DFT results

At the DFT-HSE06 level, intermetallic Au2InSn7 (space group P1) shows a calculated band gap Eg of 0.00 eV. At the WC level, cadmium mercury zinc sulfide (Cd2Hg2ZnS5) (space group I-4m2) shows a calculated band gap Eg of 0.61 eV. At the PBEsol+DMFT level, intermetallic TiAuIn2 (space group P4/mmm) (uniaxially strained by -3.6% along [001], zero transverse strain) shows a calculated band gap Eg of 0.00 eV. At the HISS level, intermetallic InGa4Bi5 (space group I-4m2) shows a calculated band gap Eg of 0.00 eV. According to r2SCAN+D3(BJ), Sb4O2S2TeSe (space group Cm) (+2% uniaxial strain along [010]) has a calculated band gap Eg of 1.06 eV. According to HLE16, K4SeTe (space group R-3m) has a calculated band gap Eg of 3.48 eV. According to DD-RSH-CAM, Mg2ZnC3N6 (space group C2/m) has a calculated band gap Eg of 5.89 eV. According to DFT-HSE06, magnesium zinc sulfide (MgZnS2) (space group R-3m) has a calculated band gap Eg of 2.97 eV.